First-principles data

Calculations on the etch step *Ga + *OH + HCl(g) + H2O(g) → *Ga-Cl + H2O(g) + H2O(g) (HCl turning OH into H2O, with H2O as the proton's relay) on GaAs(110), with one OH on each top Ga and one H on each top As (1.35 nm² cell) with RPBE//r2SCAN+rVV10 (remark: not checked against measurements; a better way to the gas may need less; a higher saddle may lie on the way; a lower path may exist; the saddle covers only a later part of the step; the saddle may be that of another motion; the surface is metastable, as it has a lower form) yield an overall activation energy with desorption included, taken as the largest climb from any state to a later one of 0.48 eV.
Calculations on the band of the rock of CH3 bonded to N (the 2nd highest in wavenumber of 3 such; one mode per cell) at the reacting site after the step N-H* + Mo(NtBu)2(NMe2)2 → N-Mo(NtBu)2(NMe2)* + HNMe2 on β-Si$_{3}$N$_{4}$(0001) surface terminated with 6.0 NH$_{2}$ and 6.0 NH per nm² (simulation cell of 1.5 nm²) with r2SCAN+rVV10 (remark: such values missed their lab check in r2SCAN+rVV10; the product may have lower forms) yield a vibrational frequency in the harmonic approximation of 1136 cm⁻¹ and a harmonic vibrational frequency upon H-to-D isotopic substitution of 912 cm⁻¹.
Calculations on interstitial silicon ($\mathrm{Si_{i}}$) in InAl$_{3}$P$_{4}$ (P$\bar{4}$3m) (ordered phase of the alloy) with r2SCAN with HSE06 band edges (remark: a lower state may be missing; the guest may have taken a host atom's site; an unsure finite-size correction; the host's gap may be too narrow) yield a transition level (4+/2+) above E$_{v}$ of 0.69 eV and a transition level (4+/2+) below E$_{c}$ of 1.72 eV.
With HSE06 (partly with r2SCAN force constants) + T-matrix and Boltzmann transport, we obtain for Ru on In's site in bixbyite In2O3 (Ia-3) (S6-symmetric In site, charge +2, 3 unpaired electrons, no free-carrier scattering, 1e20 defects/cm³) (remark: the same calculation in r2SCAN missed its lab check on dopants that give free carriers; the defect's scattering is probably a little low; leaves out scattering by the defect's spin or reorientation; the change in the bonds probably reaches beyond the atoms calculated) a phonon thermal conductivity degradation (T = 300 K) of 7.9 % and a defect-induced thermal resistivity at 300 K of 6.7 m K/kW.
With r2SCAN on HSE06 geometries, we obtain for Ag on Ge's site in rutile GeO2 (P42/mnm) (charge -1, spin 1, about D2h symmetry, nucleus: O with 2 Ge at 1.82 to 1.84 Å and 1 Ag at 2.06 Å, 2.06 Å from the atom with the most spin, mean of 4 alike) (remark: in a test radical the isotropic part was over 25% off the all-electron value) an isotropic hyperfine interaction with the oxygen-17 nucleus of -43.2 MHz and an anisotropic ¹⁷O hyperfine coupling constant b (A∥ = a + 2b) of -15.2 MHz.
With ωB97M-V/C-PCM//B3LYP-D4, we obtain for the aqueous cleavage of the Si-Si bond of SiF-Si at a corner of a ten-atom cage cut from silicon and capped with H, as on a (111) face (a cluster model of silicon) by F⁻ with NH4⁺ (with 3 extra water molecules treated explicitly, 1 mol L⁻¹ preassembled etchant, via an associative pathway) (remark: this method missed its lab check) a ΔG of the product complex vs. separated reactants (25 °C) of -70.9 kJ/mol.
Calculations on MoBr$_{4}$ + N$_{2}$H$_{4}$ → Mo(NH$_{2}$NH)Br$_{3}$ + HBr (gas-phase protonolysis) with PW6B95-D3(BJ)//ωB97X-D3(BJ) (remark: the same calculation in ωB97M-V missed its lab check on transition metals' reaction enthalpies) yield an enthalpy change of the reaction at 298 K of 0.7 kJ/mol.
Calculations on Au at the Σ3 (112)[1-10] symmetric tilt grain boundary in fcc Cu (one solute atom per 0.63 nm²) with DFT-r2SCAN (remark: only its sign was checked against measurements) yield a Rice-Wang ΔW$_{sep}$ per solute, most favorable free-surface site on either side of the fracture (< 0 embrittling) of -0.43 eV and a segregation-induced change in ideal work of fracture per unit area, solute at its most stable site on either fracture surface of -0.11 J m-2.
Calculations on yttrium at a substitutional site ($\mathrm{Y_{C}}$) in diamond (carbon) (M$_{tot}$ = 1 μ_B at q = +2, M$_{tot}$ = 0 μ_B at q = +1) with DFT-r2SCAN (remark: may be a broken-symmetry spin state; the spin is unsure; one charge would lose its carrier to a band; such barriers missed their lab check, and real ones can be far lower) yield a hole capture barrier E$_{b}$ (classical, CCD, initial charge state q = +1) of 0.21 eV and a non-radiative hole-capture barrier by Marcus theory, starting from charge state +1 of 0.21 eV.
Calculations on an O atom (bonded to 3 Zn; to 1 Ga and 2 Zn without the defect; 3.58 Å from the defect) at an O vacancy (charge +2; the missing O was bonded to 2 Ga and 1 Zn; nearest metals Zn at 1.6 Å, Ga at 2.2 Å, Ga at 2.6 Å, Zn at 3.2 Å and Ga at 3.3 Å) in a-GaZnO (Ga:Zn = 1:1) with LAK on r2SCAN geometries (remark: such values missed their lab check; a learned potential made the glass; includes a lasting rearrangement of the glass) yield a ¹⁷O quadrupolar coupling constant C_Q of 4.65 MHz.
Calculations on the gas-phase ligand exchange Rh(CH2CHCH2)(CO)2 + SiCl(CH3)3 → RhCl(CO)2 + Si(CH2CHCH2)(CH3)3 with PBE0-D3(BJ)//ωB97X-D3(BJ) (remark: not checked against measurements) yield an enthalpy change of the reaction at 298 K of 136.1 kJ/mol.
With r2SCAN on HSE06 geometries, we obtain for a complex of a zirconium-on-aluminum substitution and a hafnium-on-aluminum substitution ($\mathrm{Zr_{Al}}$–$\mathrm{Hf_{Al}}$) in aluminum nitride (charge -1, spin 1/2, about Cs symmetry, nucleus: Hf with 5 N at 2.08 to 2.86 Å, part of the defect, 2.78 Å from the atom with the most spin) (remark: hardly checked against measurements for such a metal; the isotropic part lacks core polarization) an A$_{iso}$(¹⁷⁷Hf) of 42.4 MHz and a ¹⁷⁷Hf anisotropic hyperfine parameter b (A∥ = a + 2b) of 12.7 MHz.
Calculations on the reaction CO2* → CO* + O* on Ir(211) precovered with 9.1 CO per nm² (1.09 nm² cell) with rev-vdW-DF2 (remark: this method missed its lab check on clean surfaces' barriers) yield a forward activation barrier from the adsorbed reactant of 1.07 eV, an E$_{TS}$ − E(separately adsorbed products) of 0.72 eV and a transition-state level on the energy profile, with the gas-phase reactant as zero of 0.89 eV.
With rev-vdW-DF2, we obtain for the conversion of adsorbed Rh(acac)(CO)$_{2}$ into Rh(CH$_{3}$C(O)CHC(CH$_{2}$)O)(CO)$_{2}$* and H* on Rh(211) pre-covered with 11.2 B atoms nm⁻² (1.78 nm² cell, acac: acetylacetonate) a C-H bond length in the transition state (breaking bond) of 1.49 Å, a ν$_{imag}$ of the transition state (magnitude, slab frozen) of 878 cm⁻¹, a net Bader charge on the adsorbate in the activated complex of -0.42 e and a ZPE(TS) − ZPE(reactant state) of -0.16 eV.
With harmonic transition-state theory on RPBE//rev-vdW-DF2, we obtain for SiH$_{4}$* → SiH$_{3}$* + H* over Si-terminated Mo$_{3}$Si(110) in the presence of 3.7 PF$_{3}$ per nm² (A = 1.35 nm²) (remark: the layer rearranges into a higher form than its reference, and a lower one may exist) a log10 of the forward rate constant in s⁻¹ at 200 °C of 11.7, a log10 of the forward rate constant in s⁻¹ at 300 °C of 12.0, a log10 of the forward rate constant in s⁻¹ at 400 °C of 12.2, a log₁₀(k_−1/s⁻¹), reverse step, per site with θ = 1 for each reacting adsorbate, T = 300 °C of 12.0 and a base-10 logarithm of the reaction probability per incident gas molecule at 300 °C, if not blocked by the layer of -3.6.
With DFT-HSE06, we obtain for a Ge dangling bond back-bonded to three Ge atoms near the HfO$_{2}$/Ge(001) interface (0.6 Å into the Ge from interface 1, the upper (001) face of Ge against HfO2, total charge 0, reaction: Ge-H → H in one of that atom's back bonds) (remark: one path at one site in one model; the bonds that change differ from those named; the reactants have a lower arrangement; not checked against measurements) an energy of the initial state relative to the neutral passivated site alone of 0.08 eV.
With r2SCAN+rVV10, we obtain for Si dangling bond back-bonded to two Si and one O near the SiO$_{2}$/Si(001) interface (1.2 Å into the Si from interface 1, total charge 0, reaction: Si-F + H2O → Si-OH + HF) (remark: one path at one site in one model; not checked against measurements) an E(initial) w.r.t. isolated passivated site (q = 0) + gas-phase H$_{2}$O of -0.64 eV, an E(TS) w.r.t. isolated passivated site (q = 0) + gas-phase H$_{2}$O of 0.87 eV and a ΔE of the final state (reference: passivated site alone at q = 0 and free H$_{2}$O) of -0.23 eV.
Calculations on a loss peak (mostly the symmetric C-H stretch of CH3 bonded to Si) in the infrared difference spectrum (after less before, reacting groups only, field normal to the surface, 20 cm-1 line width) of the step O-SiMe3* + MoO2Cl2 → O-MoO2Cl* + SiMe3Cl (earlier: SiMe3(NMe2) binds at O-H and loses NMe2 as HNMe2) on α-cristobalite SiO2(101) with 4.9 single silanols per nm² (1.6 nm² cell) with r2SCAN+rVV10 (remark: not checked against measurements; the product may have lower forms) yield a magnitude of the negative IR difference peak per cell, as the intensity of one line of equal height of 2.1 km/mol.
Calculations on an ordered monolayer of the thiol C6H5F9S (R-SH → RS* + H*, R = 1H,1H,2H,2H-perfluorohexyl, H* on a surface anion) on bare rutile TiO$_{2}$(110) (surface density 2.61 molecules per nm², 1 in each cell) with optB88-vdW on rev-vdW-DF2 geometries (remark: not checked against measurements; sensitive to the slab's thickness) yield an energy of reaction per attached molecule starting from the unfunctionalised substrate and the gas (negative if downhill) of -1.58 eV.
Calculations on an arsenic-on-hafnium substitution ($\mathrm{As_{Hf}}$) in monoclinic hafnium oxide (P2$_{1}$/c) (defects of charge +1 at 1×10²⁰ cm⁻³, no scattering by free electrons or holes, mean over crystal directions) with r2SCAN + T-matrix and Boltzmann transport (remark: this method missed its lab check on dopants that give free carriers; the defect's scattering is probably a little low; the host's anharmonic force constants fit less well than usual) yield a 300 K lattice thermal conductivity with phonon MFPs boundary-limited to 20 nm of 4.72 W m-1 K-1, a 300 K lattice thermal conductivity with phonon MFPs boundary-limited to 100 nm of 7.11 W m-1 K-1 and a 300 K lattice thermal conductivity with phonon MFPs boundary-limited to 1000 nm of 9.83 W m-1 K-1.
Calculations on an H atom (neighbours Ga at 1.54 Å (which has 3 O); nearest O at 2.86 and 2.87 Å) at an O vacancy holding one H (charge 0; as H on metal; the missing O was bonded to 3 Ga; nearest metals Ga at 1.6 Å, Ga at 1.8 Å, Ga at 2.3 Å, Ga at 3.3 Å and Ga at 3.7 Å) in glassy Ga$_{2}$O$_{3}$ with DFT-r2SCAN (remark: a learned potential made the glass; this form is never the stable one in HSE06) yield an atomic s spin population ρ$_{s}$ in the PAW sphere of 0.025 electrons.
Calculations on cleavage through a sheet of Te on Ru sites in the (0001) plane of Ru (P63/mmc) (3.95 Te per nm² or 1 per 4 primitive cells of the plane, neutral cell, cut between atomic planes 2.13 Å apart) with RPBE on rescaled r2SCAN geometries (remark: not checked against measurements) yield a change in work of separation per Te solute atom vs. the undoped crystal, without surface relaxation of -2.34 eV, a maximum traction under rigid separation (estimated at the r2SCAN peak-traction opening) of 26.0 GPa and a relative change in peak traction compared with the pure crystal, estimated at the r2SCAN peak opening of -25.4 %.
Calculations on SiF3N(CH3)2 adsorbed on Ni/Si-terminated NiSi(010) (axes b < a < c) with r2SCAN+rVV10//rev-vdW-DF2 (remark: the same calculation in rev-vdW-DF2 missed its lab check on binding energies) yield a harmonic Gibbs free energy of adsorption at 10 Pa and 200 °C of 0.57 eV, a harmonic Gibbs free energy of adsorption at 10 Pa and 300 °C of 0.84 eV and a harmonic Gibbs free energy of adsorption at 10 Pa and 400 °C of 1.11 eV.
With DD-PBE0 on HSE06 geometries, we obtain for a complex of a nitrogen-on-oxygen substitution and a boron-on-silicon substitution ($\mathrm{N_{O}}$–$\mathrm{B_{Si}}$) in hafnium silicate (I4$_{1}$/amd) (charge -1, spin 1/2, about Cs symmetry, nucleus: B with 3 O at 1.50 to 1.51 Å and 1 N at 1.55 Å, part of the defect, 1.55 Å from the atom with the most spin) an isotropic hyperfine parameter a for ¹¹B of -22.8 MHz, a ¹¹B anisotropic hyperfine constant b (A∥ = a + 2b) of 2.99 MHz, a nuclear quadrupole coupling constant of ¹¹B of -0.60 MHz and a net unpaired spin inside the atomic Voronoi polyhedron of 0.000 electrons.